First-principles data

1. CSi7 (space group P-4m2), B substituting for Si (site 2 of 4), 1 in 28: DFT (PBEsol) ΔE_sub 1.40 eV
2. InAl5As6 (space group C2), indium-site gallium, 1 in 4: DFT (PBEsol) ΔE_sub -0.24 eV
3. Ti5Nb3CN7 (space group Cm), Zr substituting for Ti (site 3 of 4), 1 in 10: DFT (r2SCAN) ΔE_sub 0.18 eV
4. Ca2Pd2Si (space group Fdd2), calcium-site hafnium, 1 in 12: DFT (r2SCAN) ΔE_sub 1.55 eV
5. Ag2GeS3 (space group Cmc21), Sn substituting for Ge, 1 in 6: SevenNet-l3i5 (machine-learned potential) ΔE_sub -0.03 eV
6. ZrPd2Cu (space group Pmmn), zirconium-site tantalum, 1 in 8: r2SCAN+SOC (remark: doubtful: it includes the strain energy of another functional's geometry) ΔE_sub 1.16 eV
7. trigonal LiNbO3, niobium-site chromium, 1 in 8: GAM ΔE_sub 4.29 eV
8. FePtPdNi5 (space group P4/mmm), nickel-site manganese (next to 4 Fe and 8 Ni), 1 in 20: PET-OMat-S (machine-learned potential) ΔE_sub -0.11 eV
9. tetradymite-type Bi2Te2Se (space group R-3m), Mg substituting for Bi, 1 in 14: rVV10 ΔE_sub -0.62 eV
10. MnFe4 (space group R-3m), Cu substituting for Mn, 1 in 7: DFT (PBEsol) ΔE_sub 0.49 eV
11. YbNi5 (space group P6/mmm), nickel-site iron (8-fold site), 1 in 30: SOGGA (remark: doubtful: it includes the strain energy of another functional's geometry) ΔE_sub 0.26 eV
12. HfZr2TaSe8 (space group P2/m), selenium-site antimony (site 3 of 4), 1 in 16: DFT-LDA (remark: doubtful: it includes the strain energy of another functional's geometry) ΔE_sub 1.64 eV
13. Mn2Ir2Co2GaSi (space group P-4m2), In substituting for Ga, 1 in 4: r2SCAN+rVV10 ΔE_sub 1.09 eV
14. stannite Cu2ZnGeSe4, copper-site rhenium, 1 in 8: DFT (r2SCAN) ΔE_sub 3.52 eV
15. LaCu3S3 (space group R-3), sulfur-site nitrogen, 1 in 12: DFT (r2SCAN) ΔE_sub 2.82 eV
16. Nb2Pd (space group P4/nmm), palladium-site copper, 1 in 8: DFT (PBEsol) ΔE_sub 0.72 eV
17. Sr2MnNi3Ge4 (space group C222), nickel-site zinc (5-fold site), 1 in 9: DFT (r2SCAN) ΔE_sub 0.26 eV
18. Y6GaTe5 (space group C2/m), yttrium-site titanium (site 1 of 2), 1 in 18: DFT (r2SCAN) (remark: doubtful) ΔE_sub 1.95 eV
19. wurtzite ZnTe (space group P6_3mc), zinc-site tin, 1 in 18: PET-MAD-S 1.6+D3(BJ) (machine-learned potential) ΔE_sub 1.82 eV
20. YSc2N3 (space group P-3m1), Al substituting for Sc, 1 in 8: PET-OMat-S (machine-learned potential) ΔE_sub 2.49 eV
21. Y4SiSb2 (space group I-42d), Hf substituting for Y, 1 in 16: r2SCAN-L (remark: doubtful: it includes the strain energy of another functional's geometry) ΔE_sub 1.34 eV
22. Sr3ScIn12 (space group P4/mmm), indium-site lead (site 3 of 5), 1 in 24: DFT (PBEsol) ΔE_sub -0.03 eV
23. Pt3Se4Te2 (space group R3), Br substituting for Te (site 2 of 2), 1 in 8: TM (remark: doubtful: it includes the strain energy of another functional's geometry) ΔE_sub 0.65 eV
24. ordered GaTe0.5S0.5, gallium-site zinc (next to 1 Ga and 3 Te) in a sheet, 1 in 18: MACE-MPA-0 (machine-learned potential) ΔE_sub 0.47 eV
25. La4Au3Ag (space group Pm), lanthanum-site barium (site 4 of 4), 1 in 16: hybrid DFT (HSE06) ΔE_sub 0.62 eV
26. Y3Au2Al3 (space group P31m), gold-site nickel, 1 in 6: hybrid DFT (HSE06) (remark: doubtful: it includes the strain energy of another functional's geometry) ΔE_sub 0.70 eV
27. In7GaP6As2 (space group P3m1), Sn substituting for In (site 7 of 7), 1 in 21: DFT (r2SCAN) (remark: doubtful) ΔE_sub 1.18 eV
28. BaMgTe2O7 (space group Ama2), oxygen-site arsenic (site 1 of 5), 1 in 28: DFT (PBEsol) ΔE_sub 4.34 eV
29. orthorhombic Cu2GeSe3, germanium-site cadmium, 1 in 5: BEEF-vdW (remark: doubtful: it includes the strain energy of another functional's geometry) ΔE_sub -0.34 eV
30. ordered In0.5Ga0.5AlO3 (space group R3m), gallium-site germanium, 1 in 4: DFT (PBEsol) ΔE_sub 2.08 eV
31. Fe2Pt2PdNi3 (space group P4mm), Zn substituting for Ni (next to 4 Fe, 6 Ni and 2 Pd), 1 in 12: DFT (r2SCAN) ΔE_sub -0.11 eV
32. beta-HgS (space group F-43m), Na substituting for Hg, 1 in 16: DFT (PBEsol) ΔE_sub -0.67 eV